Calculated properties

crystal, symmetry, theory, remark, mixing energy relative to NbW2Mo5 and TaW2Mo5 in the I4/mmm structure [meV per atom]
TaNbW4Mo10, "P4/mmm, No. 123", AM05, doubtful: it includes the strain energy of another functional's geometry, -0.207